1. pristine platinum (111) substrate, C atom (in C8H10O2Ru; bonded to O and Ru, and to Pt of the surface; one of 2 alike) of the adsorbed product of the step Ru(dmbd)(CO)3 → Ru(dmbd)(CO)2* + CO* (dmbd = 2,3-dimethylbutadiene), coverage 0.94 × 10¹⁴ cm⁻²: PBEsol ΔSCF on r²SCAN+rVV10 geometries (remark: not checked against measurements; the program warned about the relaxation's electronic state; the product may have lower forms) core-level C 1s binding-energy shift (relative to C bonded to O and Ru in gaseous Ru(dmbd)(CO)3, after adding the adsorbate-free surface's work function) -1.27 eV
2. dimerized Si(100) (2×1) with a monolayer of Cl, one on each dimer atom, C atom (in C11H13Hf; bonded to 3 H and Hf) of reacted HfCp2Me2 (split into C11H13ClHf (with Cl from the slab, with no bond to the surface) and CH3 (on Si)), coverage 0.85 × 10¹⁴ cm⁻²: HSE06 ΔSCF on r²SCAN+rVV10 geometries (remark: not checked against measurements; other products may be lower) core-level C 1s binding-energy shift (relative to C bonded to 3 H and Hf in gaseous HfCp2Me2) -0.32 eV
3. pristine molybdenum (110) substrate, C atom (in CH2; bonded to 2 H, and to 3 Mo of the surface) of the adsorbed product of the step Me* → CH2* + H* (earlier: Me is adsorbed alone), coverage 0.89 × 10¹⁴ cm⁻²: PBEsol ΔSCF on r²SCAN+rVV10 geometries (remark: not checked against measurements; the product may have lower forms) core-level C 1s binding-energy shift (relative to C bonded to 4 H in gaseous CH4, after adding the adsorbate-free surface's work function) -2.53 eV
4. 4H-SiC(11-20) with an overlayer of SiO2, C atom (bonded to 4 Si at 1.87 to 1.88 Å; 0.8 Å into the 4H-SiC from the interface) in a stack: PBEsol ΔSCF on HSE06 geometries (remark: atoms' shifts narrowly missed their lab check; one small model of the interface) core-level C 1s binding-energy shift (relative to the mean line inside the 4H-SiC) 0.12 eV, initial-state part of the C 1s shift (relative to the mean line inside the 4H-SiC) -0.15 eV, final-state (screening) part of the C 1s shift (relative to the mean line inside the 4H-SiC) 0.27 eV
5. amorphous SiO2 surface with OH at an areal density of 4.1 nm⁻², C atom (in C7H8OSi; bonded to H and 2 C; one of 5 alike) of the adsorbed product of the step O-H* + O-SiPh(OMe)2* → (O)2SiPh(OMe)* + MeOH (earlier: SiPh(OMe)3 binds at O-H and loses OMe as MeOH), coverage 0.69 × 10¹⁴ cm⁻²: r²SCAN ΔSCF on r²SCAN+rVV10 geometries (remark: not checked against measurements; one small patch, and a learned potential made the glass; the surface is metastable, as it has a lower form; the product may have lower forms) core-level C 1s binding-energy shift (relative to C bonded to H and 2 C in gaseous SiPh(OMe)3, 1.39 and 1.40 Å from its heavy neighbours) 0.25 eV, initial-state part of the C 1s shift (relative to C bonded to H and 2 C in gaseous SiPh(OMe)3, 1.39 and 1.40 Å from its heavy neighbours) 0.75 eV, final-state (screening) part of the C 1s shift (relative to C bonded to H and 2 C in gaseous SiPh(OMe)3, 1.39 and 1.40 Å from its heavy neighbours) -0.50 eV
6. TiSi2(001) (Strukturbericht C54, clean surface), C atom (bonded to H and 2 C; 3.0 Å above the adsorbate-free surface's top heavy atom) of intact adsorbed pyridine, coverage 0.64 × 10¹⁴ cm⁻²: RPBE ΔSCF on r²SCAN+rVV10 geometries (remark: not checked against measurements; the thin slab distorts; the surface is metastable, as it has a lower form) core-level C 1s binding-energy shift (relative to C bonded to H and 2 C in gaseous pyridine, 1.39 and 1.39 Å from its heavy neighbours, after adding the adsorbate-free surface's work function) -2.97 eV
7. hydroxyl-covered monoclinic HfO2(-111) with OH densities of 2.3 nm⁻² (terminal) and 2.3 nm⁻² (bridging), C atom (in C8H13HfO; bonded to H, 2 C and Hf; one of 4 alike) of the adsorbed product of the step O-H* + Hf(MeCp)2Me(OMe) → O-Hf(MeCp)Me(OMe)* + MeCpH, coverage 0.76 × 10¹⁴ cm⁻²: PBEsol ΔSCF on r²SCAN+rVV10 geometries (remark: not checked against measurements; the product may have lower forms) core-level C 1s binding-energy shift (relative to C bonded to H, 2 C and Hf in gaseous Hf(MeCp)2Me(OMe), 1.42, 1.42 and 2.50 Å from its heavy neighbours) -0.23 eV
8. α-Al2O3 (0001) (hydroxylated, bridging OH: 15.3 nm⁻²), C atom (in a molecule with no bond to the surface; bonded to O and 2 C; one of 2 alike) of intact adsorbed acetylacetone (enol), coverage 0.73 × 10¹⁴ cm⁻²: HSE06 ΔSCF on r²SCAN+rVV10 geometries (remark: not checked against measurements; less sure, as electrons probably drifted into a level that the hole pulls down) core-level C 1s binding-energy shift (relative to C bonded to O and 2 C in gaseous Hacac, 1.25, 1.43 and 1.50 Å from its heavy neighbours) -0.86 eV